Relaxed structures from a DFT study of these cases, among others:
- a parallel bilayer of MgBr2 in AbC AbC stacking; sites lettered from the bottom, anions in capitals
- a parallel bilayer of MgBr2 in AbC BcA stacking; sites lettered from the bottom, anions in capitals
- a parallel bilayer of MgBr2 midway between AbC AbC and AbC BcA stacking; sites lettered from the bottom, anions in capitals
- a parallel bilayer of MgBr2 in AbC CaB stacking; sites lettered from the bottom, anions in capitals
- a parallel bilayer of MgBr2 sliding from AbC AbC to AbC BcA stacking; sites lettered from the bottom, anions in capitals
- a parallel bilayer of MgBr2 with its upper layer shifted 1/6 of the cell's long diagonal from AbC CaB stacking; sites lettered from the bottom, anions in capitals
- a parallel bilayer of MgBr2 with its upper layer shifted 5/12 of the cell's long diagonal from AbC CaB stacking; sites lettered from the bottom, anions in capitals
- a parallel bilayer of MgBr2 with its upper layer shifted 7/12 of the cell's long diagonal from AbC CaB stacking; sites lettered from the bottom, anions in capitals

They can include metastable forms, forms that only their symmetry keeps from distorting, and reference structures, such as a clean host or a free molecule. Many lattices were held, and may come from another functional.

A free-standing sheet (4 Br and 2 Mg atoms), relaxed in r2SCAN+rVV10:
6
Lattice="3.3088 -1.9103 0 3.3088 1.9103 0 0 0 24" pbc="T T F"
Br 0 0 7.047
Mg 2.206 0 8.547
Br 4.412 0 10.048
Br 4.412 0 13.952
Mg 0 0 15.453
Br 2.206 0 16.953

A free-standing sheet (4 Br and 2 Mg atoms), relaxed in r2SCAN+rVV10 with the layers' lateral shift held:
6
Lattice="3.3088 -1.9103 0 3.3088 1.9103 0 0 0 24" pbc="T T F"
Br 0.005 0 7.182
Mg 2.208 0 8.681
Br 4.404 0 10.181
Br 5.522 0 13.819
Mg 1.101 0 15.319
Br 3.304 0 16.818

A free-standing sheet (4 Br and 2 Mg atoms), relaxed in r2SCAN+rVV10:
6
Lattice="3.3088 -1.9103 0 3.3088 1.9103 0 0 0 24" pbc="T T F"
Br 0 0 7.353
Mg 2.206 0 8.853
Br 4.412 0 10.353
Br 0 0 13.647
Mg 2.206 0 15.147
Br 4.412 0 16.647

A free-standing sheet (4 Br and 2 Mg atoms), relaxed in r2SCAN+rVV10 with the layers' lateral shift held:
6
Lattice="3.3088 -1.9103 0 3.3088 1.9103 0 0 0 24" pbc="T T F"
Br 6.615 0 7.327
Mg 2.205 0 8.826
Br 4.415 0 10.325
Br 0.548 0 13.675
Mg 2.758 0 15.174
Br 4.966 0 16.673

A free-standing sheet (4 Br and 2 Mg atoms), relaxed in r2SCAN+rVV10 with the layers' lateral shift held:
6
Lattice="3.3088 -1.9103 0 3.3088 1.9103 0 0 0 24" pbc="T T F"
Br 6.617 0 7.294
Mg 2.205 0 8.794
Br 4.413 0 10.294
Br 1.102 0 13.706
Mg 3.309 0 15.206
Br 5.515 0 16.706

A free-standing sheet (4 Br and 2 Mg atoms), relaxed in r2SCAN+rVV10 with the layers' lateral shift held:
6
Lattice="3.3088 -1.9103 0 3.3088 1.9103 0 0 0 24" pbc="T T F"
Br 0.002 0 7.322
Mg 2.206 0 8.821
Br 4.41 0 10.32
Br 1.657 0 13.68
Mg 3.86 0 15.179
Br 6.065 0 16.678

A free-standing sheet (4 Br and 2 Mg atoms), relaxed in r2SCAN+rVV10:
6
Lattice="3.3088 -1.9103 0 3.3088 1.9103 0 0 0 24" pbc="T T F"
Br 0 0 7.346
Mg 2.206 0 8.845
Br 4.412 0 10.345
Br 2.206 0 13.655
Mg 4.412 0 15.155
Br 0 0 16.654

A free-standing sheet (4 Br and 2 Mg atoms), relaxed in r2SCAN+rVV10 with the layers' lateral shift held:
6
Lattice="3.3088 -1.9103 0 3.3088 1.9103 0 0 0 24" pbc="T T F"
Br 6.613 0 7.18
Mg 2.204 0 8.679
Br 4.418 0 10.179
Br 3.303 0 13.821
Mg 5.516 0 15.321
Br 1.107 0 16.82

A free-standing sheet (2 Br and 1 Mg atoms), relaxed in r2SCAN+rVV10:
3
Lattice="3.3088 -1.9103 0 3.3088 1.9103 0 0 0 24" pbc="T T F"
Br 0 0 10.5
Mg 2.206 0 12
Br 4.412 0 13.5

A free-standing sheet (4 Br and 2 Mg atoms), relaxed in rev-vdW-DF2:
6
Lattice="3.3197 -1.9166 0 3.3197 1.9166 0 0 0 24" pbc="T T F"
Br 0 0 7.063
Mg 2.213 0 8.575
Br 4.426 0 10.088
Br 4.426 0 13.912
Mg 0 0 15.425
Br 2.213 0 16.937

A free-standing sheet (4 Br and 2 Mg atoms), relaxed in rev-vdW-DF2 with the layers' lateral shift held:
6
Lattice="3.3197 -1.9166 0 3.3197 1.9166 0 0 0 24" pbc="T T F"
Br 0.006 0 7.182
Mg 2.216 0 8.693
Br 4.417 0 10.206
Br 5.542 0 13.794
Mg 1.104 0 15.307
Br 3.313 0 16.818

A free-standing sheet (4 Br and 2 Mg atoms), relaxed in rev-vdW-DF2:
6
Lattice="3.3197 -1.9166 0 3.3197 1.9166 0 0 0 24" pbc="T T F"
Br 0 0 7.354
Mg 2.213 0 8.865
Br 4.426 0 10.377
Br 0 0 13.623
Mg 2.213 0 15.135
Br 4.426 0 16.646

A free-standing sheet (4 Br and 2 Mg atoms), relaxed in rev-vdW-DF2 with the layers' lateral shift held:
6
Lattice="3.3197 -1.9166 0 3.3197 1.9166 0 0 0 24" pbc="T T F"
Br 6.636 0 7.318
Mg 2.212 0 8.829
Br 4.43 0 10.341
Br 0.549 0 13.659
Mg 2.768 0 15.171
Br 4.983 0 16.682

A free-standing sheet (4 Br and 2 Mg atoms), relaxed in rev-vdW-DF2 with the layers' lateral shift held:
6
Lattice="3.3197 -1.9166 0 3.3197 1.9166 0 0 0 24" pbc="T T F"
Br 6.638 0 7.293
Mg 2.213 0 8.804
Br 4.427 0 10.316
Br 1.105 0 13.684
Mg 3.32 0 15.196
Br 5.534 0 16.707

A free-standing sheet (4 Br and 2 Mg atoms), relaxed in rev-vdW-DF2 with the layers' lateral shift held:
6
Lattice="3.3197 -1.9166 0 3.3197 1.9166 0 0 0 24" pbc="T T F"
Br 0.002 0 7.309
Mg 2.214 0 8.821
Br 4.424 0 10.333
Br 1.662 0 13.667
Mg 3.872 0 15.179
Br 6.085 0 16.691

A free-standing sheet (4 Br and 2 Mg atoms), relaxed in rev-vdW-DF2:
6
Lattice="3.3197 -1.9166 0 3.3197 1.9166 0 0 0 24" pbc="T T F"
Br 0 0 7.34
Mg 2.213 0 8.851
Br 4.426 0 10.363
Br 2.213 0 13.637
Mg 4.426 0 15.149
Br 0 0 16.66

A free-standing sheet (4 Br and 2 Mg atoms), relaxed in rev-vdW-DF2 with the layers' lateral shift held:
6
Lattice="3.3197 -1.9166 0 3.3197 1.9166 0 0 0 24" pbc="T T F"
Br 6.634 0 7.179
Mg 2.211 0 8.69
Br 4.434 0 10.202
Br 3.312 0 13.798
Mg 5.535 0 15.31
Br 1.112 0 16.821

A free-standing sheet (2 Br and 1 Mg atoms), relaxed in rev-vdW-DF2:
3
Lattice="3.3197 -1.9166 0 3.3197 1.9166 0 0 0 24" pbc="T T F"
Br 0 0 10.488
Mg 2.213 0 12
Br 4.426 0 13.512

A free-standing sheet (4 Br and 2 Mg atoms), relaxed in optB86b-vdW:
6
Lattice="3.3135 -1.913 0 3.3135 1.913 0 0 0 24" pbc="T T F"
Br 0 0 7.065
Mg 2.209 0 8.579
Br 4.418 0 10.094
Br 4.418 0 13.906
Mg 0 0 15.421
Br 2.209 0 16.935

A free-standing sheet (4 Br and 2 Mg atoms), relaxed in optB86b-vdW with the layers' lateral shift held:
6
Lattice="3.3135 -1.913 0 3.3135 1.913 0 0 0 24" pbc="T T F"
Br 0.007 0 7.183
Mg 2.212 0 8.697
Br 4.408 0 10.211
Br 5.532 0 13.789
Mg 1.102 0 15.303
Br 3.307 0 16.817

A free-standing sheet (4 Br and 2 Mg atoms), relaxed in optB86b-vdW:
6
Lattice="3.3135 -1.913 0 3.3135 1.913 0 0 0 24" pbc="T T F"
Br 0 0 7.349
Mg 2.209 0 8.862
Br 4.418 0 10.377
Br 0 0 13.623
Mg 2.209 0 15.138
Br 4.418 0 16.651

A free-standing sheet (4 Br and 2 Mg atoms), relaxed in optB86b-vdW with the layers' lateral shift held:
6
Lattice="3.3135 -1.913 0 3.3135 1.913 0 0 0 24" pbc="T T F"
Br 6.624 0 7.314
Mg 2.208 0 8.827
Br 4.422 0 10.342
Br 0.548 0 13.658
Mg 2.762 0 15.173
Br 4.974 0 16.686

A free-standing sheet (4 Br and 2 Mg atoms), relaxed in optB86b-vdW with the layers' lateral shift held:
6
Lattice="3.3135 -1.913 0 3.3135 1.913 0 0 0 24" pbc="T T F"
Br 6.626 0 7.291
Mg 2.209 0 8.804
Br 4.419 0 10.319
Br 1.103 0 13.681
Mg 3.314 0 15.196
Br 5.523 0 16.709

A free-standing sheet (4 Br and 2 Mg atoms), relaxed in optB86b-vdW with the layers' lateral shift held:
6
Lattice="3.3135 -1.913 0 3.3135 1.913 0 0 0 24" pbc="T T F"
Br 0.002 0 7.306
Mg 2.21 0 8.82
Br 4.416 0 10.334
Br 1.659 0 13.666
Mg 3.865 0 15.18
Br 6.073 0 16.694

A free-standing sheet (4 Br and 2 Mg atoms), relaxed in optB86b-vdW:
6
Lattice="3.3135 -1.913 0 3.3135 1.913 0 0 0 24" pbc="T T F"
Br 0 0 7.338
Mg 2.209 0 8.851
Br 4.418 0 10.365
Br 2.209 0 13.635
Mg 4.418 0 15.149
Br 0 0 16.662

A free-standing sheet (4 Br and 2 Mg atoms), relaxed in optB86b-vdW with the layers' lateral shift held:
6
Lattice="3.3135 -1.913 0 3.3135 1.913 0 0 0 24" pbc="T T F"
Br 6.621 0 7.18
Mg 2.206 0 8.693
Br 4.427 0 10.208
Br 3.305 0 13.792
Mg 5.525 0 15.307
Br 1.111 0 16.82

A free-standing sheet (2 Br and 1 Mg atoms), relaxed in optB86b-vdW:
3
Lattice="3.3135 -1.913 0 3.3135 1.913 0 0 0 24" pbc="T T F"
Br 0 0 10.486
Mg 2.209 0 12
Br 4.418 0 13.514

A free-standing sheet (4 Br and 2 Mg atoms), relaxed in LDA:
6
Lattice="3.2524 -1.8778 0 3.2524 1.8778 0 0 0 24" pbc="T T F"
Br 0 0 7.129
Mg 2.168 0 8.625
Br 4.337 0 10.123
Br 4.337 0 13.877
Mg 0 0 15.375
Br 2.168 0 16.871

A free-standing sheet (4 Br and 2 Mg atoms), relaxed in LDA with the layers' lateral shift held:
6
Lattice="3.2524 -1.8778 0 3.2524 1.8778 0 0 0 24" pbc="T T F"
Br 0.004 0 7.251
Mg 2.17 0 8.747
Br 4.331 0 10.245
Br 5.426 0 13.755
Mg 1.082 0 15.253
Br 3.248 0 16.749

A free-standing sheet (4 Br and 2 Mg atoms), relaxed in LDA:
6
Lattice="3.2524 -1.8778 0 3.2524 1.8778 0 0 0 24" pbc="T T F"
Br 0 0 7.441
Mg 2.168 0 8.937
Br 4.337 0 10.435
Br 0 0 13.565
Mg 2.168 0 15.063
Br 4.337 0 16.559

A free-standing sheet (4 Br and 2 Mg atoms), relaxed in LDA with the layers' lateral shift held:
6
Lattice="3.2524 -1.8778 0 3.2524 1.8778 0 0 0 24" pbc="T T F"
Br 6.502 0 7.408
Mg 2.167 0 8.904
Br 4.34 0 10.402
Br 0.538 0 13.598
Mg 2.712 0 15.096
Br 4.881 0 16.592

A free-standing sheet (4 Br and 2 Mg atoms), relaxed in LDA with the layers' lateral shift held:
6
Lattice="3.2524 -1.8778 0 3.2524 1.8778 0 0 0 24" pbc="T T F"
Br 6.504 0 7.376
Mg 2.168 0 8.872
Br 4.338 0 10.37
Br 1.083 0 13.63
Mg 3.253 0 15.128
Br 5.421 0 16.624

A free-standing sheet (4 Br and 2 Mg atoms), relaxed in LDA with the layers' lateral shift held:
6
Lattice="3.2524 -1.8778 0 3.2524 1.8778 0 0 0 24" pbc="T T F"
Br 0.001 0 7.398
Mg 2.169 0 8.894
Br 4.335 0 10.392
Br 1.628 0 13.608
Mg 3.794 0 15.106
Br 5.962 0 16.602

A free-standing sheet (4 Br and 2 Mg atoms), relaxed in LDA:
6
Lattice="3.2524 -1.8778 0 3.2524 1.8778 0 0 0 24" pbc="T T F"
Br 0 0 7.431
Mg 2.168 0 8.927
Br 4.337 0 10.425
Br 2.168 0 13.575
Mg 4.337 0 15.073
Br 0 0 16.569

A free-standing sheet (4 Br and 2 Mg atoms), relaxed in LDA with the layers' lateral shift held:
6
Lattice="3.2524 -1.8778 0 3.2524 1.8778 0 0 0 24" pbc="T T F"
Br 6.501 0 7.249
Mg 2.167 0 8.745
Br 4.341 0 10.243
Br 3.248 0 13.757
Mg 5.422 0 15.255
Br 1.088 0 16.751

A free-standing sheet (2 Br and 1 Mg atoms), relaxed in LDA:
3
Lattice="3.2524 -1.8778 0 3.2524 1.8778 0 0 0 24" pbc="T T F"
Br 0 0 10.504
Mg 2.168 0 12
Br 4.337 0 13.496

A free-standing sheet (4 Br and 2 Mg atoms), relaxed in r2SCAN+rVV10 with the layers' lateral shift held:
6
Lattice="3.3088 -1.9103 0 3.3088 1.9103 0 0 0 24" pbc="T T F"
Br 3.308 1.906 7.248
Mg 2.205 -0.002 8.748
Br 4.413 0.006 10.248
Br 1.102 0.472 13.752
Mg 3.309 0.479 15.252
Br 5.515 0.482 16.752
